First-principles data

## Cs4Tl2O in R-3m
r2SCAN results
average Bader volume of Cs: 42.4 Å^3
average Bader volume of Tl: 51.4 Å^3
average Bader volume of O: 18.4 Å^3

## Sc3AgC in I4/mcm
r2SCAN results
average Bader volume of Sc: 12.0 Å^3
average Bader volume of Ag: 36.7 Å^3
average Bader volume of C: 18.5 Å^3

## KO₇Pu₂ in No. 6
r²SCAN+U results
average Bader volume of K: 20.5 Å^3
average Bader volume of Pu: 14.4 Å^3
average Bader volume of O: 16.9 Å^3

## HgS₄SnSr in No. 40
r²SCAN+rVV10 results
average Bader volume of Sr: 19.4 Å^3
average Bader volume of Hg: 23.7 Å^3
average Bader volume of Sn: 17.2 Å^3
average Bader volume of S: 29.7 Å^3

## GaNaP in No. 12
r2SCAN results
average Bader volume of Na: 10.3 Å^3
average Bader volume of Ga: 18.2 Å^3
average Bader volume of P: 35.5 Å^3

## GaPdRuSc in No. 216
r2SCAN results
average Bader volume of Sc: 9.5 Å^3
average Bader volume of Ru: 19.2 Å^3
average Bader volume of Pd: 18.5 Å^3
average Bader volume of Ga: 13.3 Å^3

## Hf2Zn2Ga in Cmmm
r2SCAN results
average Bader volume of Hf: 16.1 Å^3
average Bader volume of Zn: 16.4 Å^3
average Bader volume of Ga: 20.1 Å^3

## Co₂Ge₃ in No. 15
r2SCAN results
average Bader volume of Co: 12.2 Å^3
average Bader volume of Ge: 16.3 Å^3

## GaMgNiRu in No. 47
r2SCAN results
average Bader volume of Mg: 4.8 Å^3
average Bader volume of Ni: 15.3 Å^3
average Bader volume of Ru: 19.9 Å^3
average Bader volume of Ga: 13.3 Å^3

## C₂H₄N₈O₂Zn in No. 15
r²SCAN+rVV10 results
average Bader volume of Zn: 9.2 Å^3
average Bader volume of C: 7.0 Å^3
average Bader volume of O: 17.5 Å^3
average Bader volume of N: 12.5 Å^3
average Bader volume of H: 1.8 Å^3

## La₅NSn₃ in No. 12
r2SCAN results
average Bader volume of La: 24.7 Å^3
average Bader volume of Sn: 42.2 Å^3
average Bader volume of N: 17.0 Å^3

## La2AgAu3 in Imm2
r2SCAN results
average Bader volume of La: 22.9 Å^3
average Bader volume of Ag: 24.4 Å^3
average Bader volume of Au: 27.4 Å^3